DFT-PBEsol predicts that the band of the Si-O stretch of OH bonded to Si (mixed with the motion of the slab's own bonds; the higher in wavenumber of 2 such; 2 modes per cell) at the reacting site after the step O-H* + HfCl4 → O-HfCl3* + HCl on (101) surface of α-cristobalite SiO₂ with 4.9 Q³ silanols/nm² (computational cell 1.6 nm² in area) (remark: not checked against measurements; the product may have lower forms; rough, from few k-points) has an absolute IR intensity A per cell (E ∥ surface, both directions summed) of 170 km/mol.

harmonic transition-state theory on r2SCAN+rVV10//rev-vdW-DF2 gives the reaction Ir(MeCp)(cod)* + O* → Ir(cyclo[CH2CH2CHCHCH2CHCHCH])(MeCp)* + OH* on Ir(100) (cod: 1,5-cyclooctadiene) (remark: the same calculation in rev-vdW-DF2 missed its lab check on barriers) a log10(k_f/s⁻¹) at 200 °C, per site at unit coverages of 3.3, a log10(k_f/s⁻¹) at 300 °C, per site at unit coverages of 5.0 and a log10(k_f/s⁻¹) at 400 °C, per site at unit coverages of 6.1.

r2SCAN+rVV10 gives cation-anion co-doped m-Hf₀.₅Zr₀.₅O₂ (P21/c), La on 12.5% of cation sites, F on 6.25% of anion sites (fully relaxed, single Hf₁₄Zr₁₄La₄O₆₀F₄ SQS) a calculated density of 7.652 g/cm^3 and an effective polar optical phonon frequency of 313 1/cm.

DFT (r2SCAN) predicts that a periodically ordered alloy containing 1 Be_Mo per 16 Mo lattice sites in molybdenum in Im3̄m (neutral Mo₁₅Be supercell, space group Pm-3m, uniaxial tension along [100], transverse stresses relaxed) has an energy relative to the unstrained structure at 1% tensile strain of 1.7 meV/atom, an energy relative to the unstrained structure at 2.5% tensile strain of 10.2 meV/atom, an energy relative to the unstrained structure at 5% tensile strain of 38.3 meV/atom, an energy relative to the unstrained structure at 7.5% tensile strain of 80.3 meV/atom, an energy relative to the unstrained structure at 10% tensile strain of 132.7 meV/atom and an energy relative to the unstrained structure at 12.5% tensile strain of 191.0 meV/atom.

r2SCAN ΔSCF on r2SCAN+rVV10 geometries gives a surface Hf atom (bonded to 6 O; 0.8 Å below the adsorbate-free surface's top heavy atom) beside intact adsorbed H2O2 on bare monoclinic-phase HfO₂ (001) substrate (adsorption density 0.95 nm⁻²) (remark: its lab check passed, but had no case like this; the surface is metastable, as it has a lower form; its calibration, in a metal, may not carry over; at best metastable, as a reacted form is lower; a bond of the surface opens; less sure for a transition metal in a compound) a BE(Hf 4f7/2) relative to E_vac of the surface prior to adsorption (single-line experimental calibration) of 22.03 eV.

hybrid DFT (HSE06) gives 2H-WSe₂ (monolayer, free-standing), defect: NH₃_Se (remark: the same atoms are lower as another defect; such sites, shapes and spins missed their lab check) a total spin magnetisation (q = +2) of 0.0 Bohr magnetons, a total spin magnetisation (q = +1) of 1 Bohr magnetons, a total spin magnetisation (q = 0) of 0.0 Bohr magnetons and a total spin magnetisation (q = -1) of 1 Bohr magnetons.

hybrid DFT (HSE06) predicts that a C–Ge defect pair (C(Al)–Ge(Al)) in alpha-aluminum(III) oxide in R3̄c (lowest-energy configuration for each charge state) (remark: the supercell may bias an open shell's anisotropy; a charge isn't stable at this strain; not checked against measurements) has a CTL (+1/0) referenced to the valence band edge, +2% in-plane biaxial strain on (001) of 4.408 eV.

DFT (r2SCAN) gives an O vacancy near the a-Al₂O₃/ZnO(112̄0) interface (1.7 Å into the amorphous Al2O3 from interface 1, total charge 0, reaction: the O vacancy + H2 → 2 H on its cations) (remark: one path at one site in one model; the products have a lower arrangement; not checked against measurements) a final-state energy relative to the isolated neutral site and gas-phase H₂ of -0.22 eV.

rev-vdW-DF2 predicts that the reaction Ru(CH2CHCH2)2(cod)* → Ru(CH2CHCH2)(cod)* + CH2CHCH2* on Ru(0001) precovered with 7.5 CO per nm² (1.59 nm² cell, cod: 1,5-cyclooctadiene) (remark: this method missed its lab check on clean surfaces' barriers; the barrier may be too high, as the path starts above the reactants' lowest state; the saddle has no imaginary mode on a rigid slab; a lower path may have been missed; the saddle is mainly another motion than the bond's breaking) has an activation barrier relative to the adsorbed reactant of 0.74 eV.

G0W0@ωB97X-D3(BJ)//ωB97X-D3(BJ) predicts that gaseous P(tBu)Cl2 (name: (tert-butyl)dichlorophosphine) (remark: not checked against measurements) has a binding energy of occupied level 14, counted from the highest, with levels of like energy grouped of 20.1 eV, a binding energy of occupied level 15, counted from the highest, with levels of like energy grouped of 22.7 eV, a binding energy of occupied level 16, counted from the highest, with levels of like energy grouped of 25.0 eV, a binding energy of occupied level 17, counted from the highest, with levels of like energy grouped of 25.6 eV and a binding energy of occupied level 18, counted from the highest, with levels of like energy grouped of 26.7 eV.

HSE06 on r2SCAN geometries gives an O atom (bonded to 1 In and 3 Zn; to 2 In and 2 Zn without the defect; 3.28 Å from the defect) at an O vacancy (charge +2; the missing O was bonded to 2 In and 2 Zn; nearest metals Zn at 2.2 Å, Zn at 2.2 Å, Ga at 2.7 Å, In at 2.8 Å and In at 2.9 Å) in non-crystalline In–Ga–Zn oxide with [In]:[Ga]:[Zn] = 1:1:4 (remark: such values missed their lab check; a learned potential made the glass) an electric quadrupole coupling constant C_Q of the O-17 nucleus of -3.58 MHz.

HSE06 on r2SCAN geometries gives the 24 Zn atoms in amorphous indium zinc oxide with an atomic In:Zn ratio of 2:1 (pristine structure from quench run 4) (remark: such values missed their lab check; a learned potential made the glass) an average magnitude of the ⁶⁷Zn quadrupole coupling constant C_Q over all Zn atoms of 20.1 MHz, a ⟨abs(C_Q)⟩ of ⁶⁷Zn over the 16 sites with 4 Zn–O bonds each of 19.4 MHz and a ⟨abs(C_Q)⟩ of ⁶⁷Zn over the 8 sites with 5 Zn–O bonds each of 21.4 MHz.

DD-PBE0 on r2SCAN+rVV10 geometries predicts that TiO₂ (rutile) (commensurately strained (101) thin film on SnO₂, film space group P1) (remark: not checked against measurements) has a computed E_g of 3.34 eV.

DFT (r2SCAN) gives an In atom (bonded to 5 O; 3.63 Å from the defect) at an O vacancy holding two H (charge +2; as one H on metal and a hydroxyl; the missing O was bonded to 3 In and 1 Zn; nearest metals Zn at 1.7 Å, In at 2.0 Å, In at 2.6 Å, In at 3.0 Å and In at 3.6 Å) in amorphous In-Zn oxide (In:Zn = 1:3) (remark: such values missed their lab check, which had only other elements; a learned potential made the glass) a C_Q (e²qQ/h) of ¹¹⁵In of -253 MHz and an electric field gradient asymmetry parameter of 0.68.

hybrid DFT (HSE06) predicts that Ba on Sb's site in rhombohedral Sb2Te3 in R-3m has a r_min(Ba–Te), charge state q = -1 of 3.33 Å and a displacement of Ba from the lattice site in charge state -1 of 0.14 Å.

DFT (r2SCAN) gives an O atom (bonded to 3 In and 1 Ga; 3.85 Å from the defect) at an O vacancy holding two H (charge +2; as one H on metal and a hydroxyl; the missing O was bonded to 4 In; nearest metals In at 2.1 Å, In at 2.2 Å, In at 2.5 Å, In at 2.6 Å and Ga at 3.6 Å) in amorphous indium gallium oxide with an atomic In:Ga ratio of 2:1 (remark: such values missed their lab check; a learned potential made the glass) an electric quadrupole coupling constant C_Q of the O-17 nucleus of -3.07 MHz and an electric field gradient asymmetry parameter of 0.85.

PBEsol on HSE06 geometries predicts that Se on O's site in beta-Ga2O3 in C2/m (charge +1, spin 1/2, on the O site with 3 Ga at a mean 1.91 Å, about C1 symmetry, nucleus: O with 3 Ga at 1.85 to 1.93 Å, 3.26 Å from the atom with the most spin) (remark: this charge is never the stable one) has a ¹⁷O Fermi contact term of -13.8 MHz, a ¹⁷O dipolar hyperfine coupling T (A∥ = a_iso + 2T) of -5.81 MHz, a ¹⁷O quadrupolar coupling constant C_Q of 6.72 MHz and a net unpaired spin inside the atomic Voronoi polyhedron of 0.040 electrons.

PBEsol on HSE06 geometries predicts that Au substituting for Ga (Au(Ga)) in wurtzite gallium mononitride in P6₃mc (charge +1, spin 3/2, about C3v symmetry, nucleus: Ga with 4 N at 1.93 to 1.95 Å, 3.24 Å from the atom with the most spin, mean of 6 alike) has a ⁶⁹Ga quadrupolar coupling constant C_Q of 8.95 MHz and a net unpaired spin inside the atomic Voronoi polyhedron of 0.007 electrons.

rev-vdW-DF2//r2SCAN+rVV10 gives the etch step (*C)2Si(OH)2 + H2O(g) + H2O(g) → (*C)Si(OH)3 + *CH + H2O(g) (H2O breaking the Si-C back bond, with a second H2O as the proton's relay; once the site has reacted with 1 H2O) on (0001) face of 4H-SiC with one hydrogen atom bonded to every surface silicon atom (simulation box with 0.98 nm² in-plane area) (remark: not checked against measurements; on the hexagonally stacked one of this polytype's two terraces) a total adsorption energy of the two co-adsorbed reactants (negative for exothermic adsorption) of -0.97 eV, a reaction energy from separated reactants to separated products of -0.41 eV, a reaction energy from separated reactants to adsorbed products of -0.88 eV and a desorption energy of the gas-phase product of 0.47 eV.

LC-ωPBE-D3(BJ)/SMD//B3LYP-D4 predicts that the aqueous oxidation of the Si-Ge bond of Si(GeH3)2(OH)-GeH3 (a cluster model of SiGe) by H2O2 with NH3 (3 further explicit waters, etchant at 1 mol/L, its parts already together, multistep oxidation) (remark: this method missed its lab check; the change with temperature is unreliable; ωB97M-V's barriers for Ge and SiGe are far above those from measured etch rates) has a log10 of the Eyring rate constant per bond (s⁻¹) at 80 °C and 1 M preassociated etchant of -1.2.

PBEsol at r2SCAN's lattice predicts that a vacancy–H defect pair (V(Al)–Hᵢ) in cubic aluminium arsenide (C3v-symmetric defect, net charge -2) has a d(H–As) at the defect (64-atom host supercell, 1 k-point) of 1.539 Å.

DFT (r2SCAN) predicts that an In atom (bonded to 5 O; to 4 O without the defect; 3.77 Å from the defect) at an O vacancy (charge +2; the missing O was bonded to 2 In and 2 Ga; nearest metals Ga at 2.3 Å, In at 2.3 Å, Ga at 2.4 Å, In at 2.6 Å and Ga at 3.4 Å) in amorphous indium gallium oxide with an atomic In:Ga ratio of 3:1 (remark: such values missed their lab check, which had only other elements; a learned potential made the glass; includes a lasting rearrangement of the glass) has a C_Q (e²qQ/h) of ¹¹⁵In of -169 MHz and an electric field gradient asymmetry parameter of 0.29.

r2SCAN+rVV10 gives a short-circuited metal-ferroelectric-metal capacitor with (001)-oriented Pca21 Hf₀.₅Zr₀.₅O₂ and RuAl(110) electrodes (8 cation monolayers, ordered alloy, CsCl-type RuAl adapted to the film's in-plane lattice, sharp single-domain model, polarization taken relative to cubic fluorite, top interface with 1/2 additional O per outermost cation, polarization pointing from the bottom interface toward the top) (remark: not checked against measurements) a fraction of the bulk out-of-plane polarization retained at the center of the film of 100 %.

hybrid DFT (HSE06) predicts that Rh substituting for Hf (Rh(Hf)) in ordered Hf₀.₅Zr₀.₅O₂ in Cmmm has a ZPL (e⁻ capture at q = 0) of 3.65 eV, a reorganisation energy λ for electron capture by a centre of charge 0 of 0.85 eV, an average phonon energy ⟨ħω⟩ for electron trapping at a defect of charge 0 of 80 meV, a HR factor S, lower limit (e⁻ capture, charge state 0) of 10.5, a classical NMP barrier (e⁻ capture, initial charge state 0) of 2.31 eV and a peak photon energy emitted if electron capture by the 0 charge state is radiative of 2.80 eV.